With HSE06, we obtain for Hf2TiN2 [C2/m] a density of states within about 0.2 eV of the Fermi level of 0.271 states/eV per atom. With HSE06, we obtain for a BaAgSi(11-20) slab [P6_3/mmc] (4.4 Å thin film) a density of states within about 0.2 eV of the Fermi level of 0.683 states/eV per atom. Calculations on a Sc4GaGeC2(11-20) slab [P-6m2] (6.5 Å thin film) with BEEF-vdW (remark: doubtful) yield a density of states within about 0.2 eV of the Fermi level of 0.488 states/eV per atom. Calculations on the (11-20) surface of Ni3GeSi [P-6m2] (9.5 Å film) with vdW-DF yield a density of states within about 0.2 eV of the Fermi level of 0.593 states/eV per atom. With HSE06, we obtain for a ScAlGe(100) slab [Cmcm] (3.9 Å thin film) a density of states within about 0.2 eV of the Fermi level of 0.321 states/eV per atom. With MS-B86bl, we obtain for Ta2Mn [I4/mmm] a density of states within about 0.2 eV of the Fermi level of 0.368 states/eV per atom and a mean Fermi velocity of 6.491 10⁵ m/s. With PBEsol, we obtain for the (001) surface of ZrNiGe [P4/nmm] (12.8 Å film) a density of states within about 0.2 eV of the Fermi level of 0.475 states/eV per atom. With PBEsol, we obtain for a Ti2Ta2NbRu5(101) slab [P4/mmm] (12.0 Å thin film) a density of states within about 0.2 eV of the Fermi level of 0.772 states/eV per atom. Calculations on a RuPdGa2(110) slab [Fm-3m] (8.5 Å thin film) with LDA yield a density of states within about 0.2 eV of the Fermi level of 0.508 states/eV per atom. Calculations on an Au3AgSn2(010) slab [Cmcm] (7.6 Å thin film) with HSE06 yield a density of states within about 0.2 eV of the Fermi level of 0.320 states/eV per atom. Calculations on the (010) surface of Ba3LaO4 [C2/m] (7.5 Å film) with BEEF-vdW yield a density of states within about 0.2 eV of the Fermi level of 0.397 states/eV per atom. Calculations on a thin (100)-oriented layer of TiAu (ca. 14 Å thick, outermost gold exchanged for copper) with PBEsol yield a density of states within about 0.2 eV of the Fermi level of 1.125 states/eV per atom, a spin polarisation near the Fermi level of 11.47 % and a largest spin moment on one atom of 1.044 μB. With MS-B86bl, we obtain for a Zr3Fe(110) slab [P4/mmm] (9.0 Å thin film) a density of states within about 0.2 eV of the Fermi level of 1.038 states/eV per atom and a spin polarisation near the Fermi level of -0.36 %. With r2SCAN+D3(BJ), we obtain for the (110) surface of Sc5Ag4Zn [P4/mmm] (4.8 Å film) a density of states within about 0.2 eV of the Fermi level of 1.190 states/eV per atom. Calculations on the (110) surface of MoCu4 [I4/mmm] (5.4 Å film) with PBEsol yield a density of states within about 0.2 eV of the Fermi level of 0.766 states/eV per atom. With HISS, we obtain for a ZrAuIn(11-20) slab [P6_3mc] (6.9 Å thin film) a density of states within about 0.2 eV of the Fermi level of 0.650 states/eV per atom.